Computed values

Ba3AlS4Cl (#62) by r2SCAN+rVV10 shifted to the HSE06 gap -> photon energy hν at the 1 per micron onset of direct absorption 4.65 eV, theoretical onset energy in excess of the band gap Eg 0.42 eV, photon energy hν at the 10 per micron onset of direct absorption 4.94 eV, α_direct at λ = 589 nm 0.00 per μm, η_max of an ideal 0.5 μm thick solar cell (direct transitions only) 0.0 %
La4PdGa12 (Im-3m) by r2SCAN -> La 5d projected DOS at the Fermi level (states/eV per La atom) 0.29, La 4f projected DOS at the Fermi level (states/eV per La atom) 0.078, Pd 4d projected DOS at the Fermi level (states/eV per Pd atom) 0.089, Ga 4s projected DOS at the Fermi level (states/eV per Ga atom) 0.047, Ga 4p projected DOS at the Fermi level (states/eV per Ga atom) 0.18
ZrPdAl2 (Pnma) by r2SCAN -> ρλ figure of merit along the worst transport axis 98.7 ×10⁻¹⁶ Ω m²
LaVSi3 (P63/mmc) by r2SCAN -> R(450 nm) 53 %, R(550 nm) 54 %, R(633 nm) 53 %, R(650 nm) 52 %
Rb2AgSb (Cmcm) by r2SCAN+rVV10 -> ΔE_hull 0.0 meV per atom, E_coh 2.37 eV/atom, density 4.51 g cm⁻³, energy of formation including the spin-orbit interaction -0.466 eV/atom
C7H5O2I (P21) by r2SCAN+rVV10 -> shear modulus G 5.2 GPa, tensile modulus 14.0 GPa, Poisson coefficient 0.33, density 2.38 g cm⁻³, bulk modulus (K) 12.9 GPa, universal anisotropy index A^U 2.2
SrMg5Au3 (Cmcm) by r2SCAN -> Fermi-level DOS including spin-orbit effects 0.43 per eV per atom
Mn4Ge2CN (P-3m1) by r2SCAN -> net magnetization 0.00 μ_B/atom
Cs2SiBr6 (#225) by HSE06 -> theoretical energy gap 2.70 eV
Na3Tm2ScSe6 (#12) by r2SCAN -> shortest Sc–Se distance 2.74 Å, shortest Tm–Se distance 2.82 Å, shortest Na–Se distance 2.98 Å
K2LiMnCl5 (#36) by r2SCAN+U+rVV10 -> Bader volume averaged over K sites 20.1 Å^3, Bader volume averaged over Li sites 4.0 Å^3, Bader volume averaged over Mn sites 12.7 Å^3, Bader volume averaged over Cl sites 32.7 Å^3
Sc4SbTe4 (#12) by r2SCAN+rVV10 -> unscreened plasma energy of the conduction electrons 2.76 eV, lowest bare plasma energy over all polarisations 2.37 eV, energy of the lowest plasmon mode 16.33 eV, opaque-surface solar absorptance α_sol 64 %, visible transmittance T_vis at a film thickness of 10 nm 38 %, bandwidth of hyperbolic dispersion 0.00 eV
LiB2AsO6 (R-3) by r2SCAN -> effective mass of electrons 1.00 m_0
MgWPt6 (P4/mmm) by r2SCAN -> net magnetization 0.00 μ_B/atom
ZrCoIrGa (#216) by r2SCAN -> elastic stiffness constant C11 252 GPa, elastic stiffness constant C12 156 GPa, elastic stiffness constant C44 88.6 GPa
La3Pd4Al2 (#12) by r2SCAN -> shear modulus G 22.2 GPa, tensile modulus 61.1 GPa, Poisson coefficient 0.38, density 7.36 g cm⁻³, bulk modulus (K) 84.4 GPa, universal anisotropy index A^U 0.71